Pt<sub>2</sub>HfSe<sub>4</sub>TeS (P1) by rev-vdW-DF2 (remark: doubtful: the cell and its end members may not have kept one structure) -> ΔH<sub>mix</sub> relative to HfPt<sub>2</sub>Se<sub>4</sub>Te<sub>2</sub> (Cm) and HfPt<sub>2</sub>Se<sub>4</sub>S<sub>2</sub> (Cm) 5.753 meV atom⁻¹